Simulation summary

We ran binary-encounter-Bethe (BEB) theory on Hartree-Fock orbitals with an ωB97M-V threshold on gaseous C2HF (name: fluoroacetylene) (remark: not checked against measurements) and found that its total EI cross section (12 eV) is 0.143 Å², its total EI cross section (15 eV) is 0.708 Å², its total EI cross section (20 eV) is 1.48 Å², its total EI cross section (30 eV) is 2.89 Å², its total EI cross section (50 eV) is 4.28 Å² and its total EI cross section (70 eV) is 4.71 Å².
When an O atom (neighbours Ga at 1.85 Å (which has 4 O), Ga at 1.88 Å (4 O), In at 2.12 Å (5 O); 2.57 Å from the defect) at an O vacancy (charge 0; the missing O was bonded to 1 In, 1 Ga and 1 Zn; nearest metals Zn at 1.5 Å, Ga at 1.6 Å, In at 2.5 Å, Ga at 3.1 Å and Ga at 3.1 Å) in amorphous indium gallium zinc oxide with an atomic ratio of In:Ga:Zn = 1:3:2 is calculated with LAK with a full core hole on r2SCAN geometries (remark: such values missed their lab check; a learned potential made the glass), the O K-edge onset energy relative to that of the same atom in the defect-free cell is -0.38 eV and the defect-induced shift of the same atom's O K-edge absorption centroid is -0.09 eV.
We ran HSE06 at r2SCAN's lattice on a H interstitial defect in aluminum nitride (C3v-symmetric defect, net charge +1) and found that its H–N bond length at the defect is 1.008 Å and its H...N separation between the hydrogen of the defect and the closest acceptor it points towards is 2.56 Å.
When the gas-phase reaction Mo(NEtMe)6 + NH3 → Mo(NH2)(NEtMe)5 + HNEtMe is calculated with transition-state theory on ωB97M-V//PBE0-D3(BJ) (remark: not checked against measurements; the barrier from the reactants' complex may be much higher), the log10 of the pseudo-first-order rate coefficient (s⁻¹) at 200 °C under 100 Pa of the co-reactant is -28.3, the log10 of the pseudo-first-order rate coefficient (s⁻¹) at 300 °C under 100 Pa of the co-reactant is -23.2 and the log10 of the pseudo-first-order rate coefficient (s⁻¹) at 400 °C under 100 Pa of the co-reactant is -19.6.
We ran transition-state theory on rev-vdW-DF2//r2SCAN+rVV10 on tetrakis(dimethylamido)hafnium adsorbed on a full inhibitor layer of acetylacetone (enol) (bound by Hacac → C5H7O2* + H*; 2.6 per nm²) on clean C54-TiSi2(001) (1.57 nm² supercell, gas pressure 10 Pa) (remark: not checked against measurements; the slab has a lower form; with estimated vibrations) and found that its log10 of the equilibrium fractional coverage of the molecular (non-dissociated) precursor state at 250 °C, ignoring its reactions is -10.3.
We ran rev-vdW-DF2 on the transition state for diffusion of C into the Ni/Si-terminated NiSi(111) surface (axes b < a < c, 1.3 C atoms/nm², between its most stable site on the surface and that up to 2.15 Å deep) (remark: the saddle leads to a state with a displaced host atom) and found that its vertical offset of C above the highest atoms of the clean substrate is 0.01 Å, its C–Ni NN distance is 1.86 Å, its C–Si NN distance is 1.87 Å and its Bader charge on C is -1.21 e.
When wurtzite-type AlN doped with hafnium on 8.33% of the cation sites and carbon on 8.33% of the anion sites (σ = 0, Al44Hf4C4N44 SQS (one configuration), homogeneous P reversal, wurtzite → h-BN-like → inverted wurtzite) is calculated with DFT-PBEsol (remark: the same calculation in r2SCAN+rVV10 missed its lab check; real films switch at far lower fields), the homogeneous-switching coercive field from the path's steepest slope, forward is 22.4 MV/cm and the E_c,int from the path's maximum slope, backward direction is 19.8 MV/cm.
We ran B2GP-PLYP-D3(BJ)//ωB97X-D3(BJ) on gaseous BCl2(OSiMe3) (name: dichloro(trimethylsiloxy)borane) (remark: not checked against measurements; the ion is at best metastable; a dipole-bound anion wouldn't show in this basis) and found that its adiabatic electron affinity (EA_a) is -0.24 eV.
We ran TASK on r2SCAN geometries on 4H-SiC (P63mc) with Bi on 2.78% of the C sites (1.3×10²¹ cm⁻³) (periodic array of neutral dopants, site beside 4 Si (hexagonal), at the undoped r2SCAN lattice, site symmetry 3m, no spin-orbit coupling) (remark: not checked against measurements; another form is close in energy, and other methods may prefer it; the valence band edge is ill-defined) and found that its energy shift on doping of the lowest component of the split valence band maximum in the majority-spin channel is -0.256 eV, its spectral weight of the lowest level of the split valence band edge (majority spin) is 69 %, its energy shift on doping of the second-lowest component of the split valence band maximum in the majority-spin channel is 0.993 eV and its share of the valence-band-edge spectral weight in its second-lowest split component (majority spin) is 25 %.
When the Co–C complex (Co_i–C_Si) in silicon (charge 0, spin 1/2, about C2v symmetry, nucleus: Si with 4 Si at 2.33 to 2.40 Å and 1 Co at 2.34 Å, 2.34 Å from the atom with the most spin, mean of 2 alike) is calculated with r2SCAN on HSE06 geometries (remark: the isotropic part lacks core polarization), the isotropic ²⁹Si hyperfine parameter A_iso is -11.7 MHz and the axial component b of the ²⁹Si hyperfine tensor (A∥ = a + 2b) is -5.00 MHz.
When rutile TiO2 with 1 Zn for Ti and 1 O vacancy in 16 formula units (lowest arrangement found, stress-free, space group Cm, the ideal rutile cell's axes a ≤ b) is calculated with DFT (LDA) (remark: not checked against measurements; the cell is polar, so this may be a frozen ferroelectric's response; undoped rutile TiO2 comes out much too soft; includes local shifts around the defects), the P_ionic from formal oxidation states is 8.3 μC cm⁻².
We ran r2SCAN ΔSCF on r2SCAN+rVV10 geometries on a surface Mo atom (bonded to O and 10 Mo, and to O of the adsorbate; 1.1 Å below the adsorbate-free surface's top heavy atom; one of 2 alike) beside reacted SiMe3(OMe) (split into C3H9Si (on O) and CH3O (on Mo)) on 0.5 ML O(3-fold hollow)/Mo(110)-(2×1) (at a coverage of 0.89/nm²) (remark: its lab check passed, but had no case like this; other products may be lower) and found that its binding energy E_b of the molybdenum 3d5/2 level with respect to the Fermi energy after calibration to one experimental line is 228.16 eV, its Mo 3d5/2 chemical shift referenced to the substrate's own Mo 3d5/2 line is 0.26 eV, its Mo 3d5/2 initial-state shift vs. the substrate line is 0.39 eV and its final-state contribution to the Mo 3d5/2 core-level shift relative to the substrate peak is -0.13 eV.